{"formula": "rutile GeO2 (P42/mnm) doped with Cl on 2.08% of the O sites (1.5×10²¹ cm⁻³)", "case": "periodic neutral impurities, r2SCAN lattice of the undoped host, spin-orbit coupling neglected", "xc": "HSE06 on r2SCAN geometries", "remark": "this method missed its lab check", "Fermi energy E_F above the valence-band maximum (VBM) [eV]": 4.888, "increase in the optical gap ΔE_g,opt [eV]": 1.408, "electron effective mass from the plasma frequency [m0]": 0.458, "unscreened Drude plasma energy [eV]": 2.12}
{"formula": "crystalline InGaZnO4 (R3m) containing 4.9×10²⁰ cm⁻³ of substitutional Ta on 4% of the In positions", "case": "crystalline, Ga and Zn in distinct layers, ordered neutral dopants, lattice constants fixed at pristine r2SCAN values, SOC neglected", "xc": "DFT (r2SCAN)", "remark": "the same calculation in HSE06 missed its lab check; the Fermi level is uncertain", "Fermi energy E_F above the valence-band maximum (VBM) [eV]": 2.787, "increase in the optical gap ΔE_g,opt [eV]": 1.044}
{"formula": "Ga-site-doped GaN (P63mc, [Zr]/([Zr]+[Ga]) = 2.78%, N_Zr = 1.2×10²¹ cm⁻³)", "case": "periodic neutral impurities, r2SCAN lattice of the undoped host, spin-orbit coupling neglected", "xc": "DFT (r2SCAN)", "remark": "the same calculation in HSE06 missed its lab check", "Fermi energy E_F above the valence-band maximum (VBM) [eV]": 3.686, "increase in the optical gap ΔE_g,opt [eV]": 1.548, "electron effective mass from the plasma frequency [m0]": 0.481, "unscreened Drude plasma energy [eV]": 1.87}
{"formula": "N-site-doped InN (P63mc, [O]/([O]+[N]) = 6.25%, N_O = 2.0×10²¹ cm⁻³)", "case": "periodic neutral impurities, r2SCAN lattice of the undoped host, spin-orbit coupling neglected", "xc": "TASK on r2SCAN geometries", "remark": "the same calculation in HSE06 missed its lab check", "Fermi energy E_F above the valence-band maximum (VBM) [eV]": 2.406, "increase in the optical gap ΔE_g,opt [eV]": 2.095, "electron effective mass from the plasma frequency [m0]": 0.525, "unscreened Drude plasma energy [eV]": 2.30}
{"formula": "orthorhombic Pmc2₁ MgZnO2 with Ta at 1.3×10²¹ cm⁻³ on 6.25% of Mg sites", "case": "ordered alloy, periodic array of neutral dopants, at the undoped r2SCAN lattice, site symmetry 1, no spin-orbit coupling", "xc": "TASK on r2SCAN geometries", "remark": "the same calculation in HSE06 missed its lab check; another form is close in energy, and other methods may prefer it", "Fermi energy E_F above the valence-band maximum (VBM) [eV]": 4.756, "increase in the optical gap ΔE_g,opt [eV]": 0.989, "electron effective mass from the plasma frequency [m0]": 0.701, "unscreened Drude plasma energy [eV]": 1.61}
{"formula": "bulk BAs (F-43m) in which Si substitutes for 3.12% of the B (N_Si = 1.1×10²¹ cm⁻³)", "case": "periodic neutral impurities, r2SCAN lattice of the undoped host, spin-orbit coupling neglected", "xc": "LAK on r2SCAN geometries", "remark": "the same calculation in HSE06 missed its lab check", "Fermi energy E_F above the valence-band maximum (VBM) [eV]": 1.925, "electron effective mass from the plasma frequency [m0]": 0.385, "unscreened Drude plasma energy [eV]": 2.02}
{"formula": "crystalline InGaZnO4 (R3m) at a substitutional Ta doping level of 1.4×10²¹/cm³ (Zn-site fraction 11.1%)", "case": "Ga/Zn layer-ordered crystal, periodic neutral dopants on C_s sites, pristine r2SCAN cell, no SOC", "xc": "DFT (r2SCAN)", "remark": "the same calculation in HSE06 missed its lab check; another form is close in energy, and other methods may prefer it", "Fermi energy E_F above the valence-band maximum (VBM) [eV]": 3.695, "increase in the optical gap ΔE_g,opt [eV]": 1.951, "electron effective mass from the plasma frequency [m0]": 0.636, "unscreened Drude plasma energy [eV]": 2.43}
{"formula": "Zn2SnO4 (P4122) with In at 3.1×10²¹ cm⁻³ on 12.5% of Zn sites", "case": "neutral dopants periodically arranged on sites of symmetry 2 with 4-fold oxygen coordination, undoped lattice constants from r2SCAN, SOC omitted", "xc": "DFT (r2SCAN)", "remark": "the same calculation in HSE06 missed its lab check; another form is close in energy, and other methods may prefer it; the Fermi level is uncertain", "Fermi energy E_F above the valence-band maximum (VBM) [eV]": 3.618, "increase in the optical gap ΔE_g,opt [eV]": 1.612}
{"formula": "CdTe (F-43m) with Cl on 6.25% of the Te sites (9.0×10²⁰ cm⁻³)", "case": "periodic array of neutral dopants, at the undoped r2SCAN+rVV10 lattice, no spin-orbit coupling", "xc": "TASK on r2SCAN geometries", "remark": "the same calculation in HSE06 missed its lab check; the Fermi level is uncertain; the sampled k-points may miss some valleys", "Fermi energy E_F above the valence-band maximum (VBM) [eV]": 2.837, "increase in the optical gap ΔE_g,opt [eV]": 0.977}